| crystal | symmetry | system | theory | mean atomic volume [A^3/atom] |
|---|---|---|---|---|
| Ge$_{6}$SiSn | P3m1 | P = 1 GPa | DFT-PBEsol | 23.5 |
| Ag$_{2}$BaSeSiTe$_{3}$ | Cm | - | rev-vdW-DF2 | 31.1 |
| chalcopyrite ZnSnP2 | I-42d | - | DFT-PBEsol | 22.3 |
| CuMo | P6$_{3}$/mmc | - | DFT-r2SCAN | 15.1 |
| Al$_{3}$GaN$_{4}$ | P3m1 | P = 20 GPa | PET-OMat-S (machine-learned potential) | 10.0 |
| Hf2Ge | I4/mcm | -2% biaxial strain in the (001) plane | DFT-r2SCAN | 18.6 |
| CaSnTe$_{2}$ | P4/mmm | (001) in-plane biaxial strain of -3% | DFT-r2SCAN | 30.9 |
| MgCd3OTe3 | Pm | - | DFT-r2SCAN | 28.8 |
| Ge$_{2}$La$_{2}$NbTi | P$\bar{4}$m2 | (001) in-plane biaxial strain of -1% | DFT-HSE06 | 23.7 |
| CaPbScIn | F-43m | - | DFT-r2SCAN | 26.2 |
| AlGaN$_{2}$ | P4/mmm | (100) in-plane biaxial strain of +1% | PBEsol+D3(BJ) | 8.8 |
| AlGa$_{3}$Y$_{4}$ | P4/mmm | - | PET-OMat-S (machine-learned potential) | 23.0 |